DFT results

DFT (PBEsol) run on clean Si(001)-2×1, band of the Si-H stretch of SiH bonded to three Si (one mode per cell) at the reacting site after the step SiH4(g) → SiH3* + H* (at the two atoms of one dimer (bare Si and bare Si)), 2.4 nm² cell (remark: not checked against measurements; the product may have lower forms) finished: absolute IR intensity A per cell (E-field perpendicular to the surface) = 7.7 km/mol
r2SCAN-D4/SMD//B3LYP-D4 run on aqueous germanium–hydrogen bond oxidation in the GeH(SiH3)F–H cluster model of SiGe with H2O2 as the oxidant, with 3 extra explicit solvent waters and 1 molar etchant, an alternative (concerted oxidation) to the lowest-lying pathway found (remark: this method missed its lab check; ωB97M-V's barriers for Ge and SiGe are far above those from measured etch rates) finished: maximum Gibbs energy rise from the reactants or any minimum to a later transition state at 25 °C = 89.5 kJ/mol
r2SCAN on HSE06 geometries run on beta-silicon nitride, H–H complex (H_i–H_i), charge -1, spin 1/2, about Cs symmetry, nucleus: N with 3 Si at 1.71 to 1.75 Å, 1.75 Å from the atom with the most spin, mean of 2 alike, the lower in isotropic coupling's size of 2 such (remark: this charge is never the stable one; in a test radical the isotropic part was over 25% off the all-electron value) finished: ¹⁴N Fermi contact hyperfine constant = 12.5 MHz, ¹⁴N dipolar HFCC A_dip (A∥ = A_iso + 2A_dip) = 1.23 MHz
DFT (r2SCAN) run on oxygen vacancy containing a single hydrogen atom, low-density amorphous InGaZnO4, 5.24 g/cc, at E_F = E_CBM, against ½O2 and ½H2 (remark: a learned potential made the glass; not checked against measurements; some of its traps are shallow in r2SCAN, and may ionise in a larger cell) finished: site-to-site standard deviation of the formation energy in charge state -1 = 0.47 eV